Computed values

amorphous form of InGaZnO4, Zn atom (neighbours O at 1.95, 1.96 and 2.00 Å; H at 1.63 Å; nearest metal Ga at 2.95 Å; 1.63 Å from the defect) at an O vacancy holding two H (charge 0; as two H on metals; the missing O was bonded to 2 Ga and 1 Zn; nearest metals Ga at 1.9 Å, Zn at 2.1 Å, Ga at 2.5 Å, Ga at 3.1 Å and Zn at 3.4 Å) | r2SCAN (remark: not checked against measurements; a learned potential made the glass; with the core hole its sign may differ) | initial-state chemical shift of the Zn 1s binding energy from its mean in the defect-free film: 0.36 eV | initial-state ΔBE(Zn 1s) vs. the same atom without the defect: -0.43 eV
In-Zn-O in the amorphous phase (In:Zn at. ratio 1:3), Zn atom (bonded to 4 O; 3.18 Å from the defect) at interstitial H (charge -1; as H on metal; nearest metals Zn at 1.6 Å, Zn at 1.9 Å, In at 2.7 Å, Zn at 2.9 Å and Zn at 2.9 Å) | r2SCAN (remark: not checked against measurements; a learned potential made the glass; usually not the lowest form at this charge; includes a lasting rearrangement of the glass; without the cell's charged background, about 0.2 eV higher per unit of positive charge; with the core hole its sign may differ) | initial-state chemical shift of the Zn 1s binding energy from its mean in the defect-free film: -0.07 eV | initial-state ΔBE(Zn 1s) vs. the same atom without the defect: 0.14 eV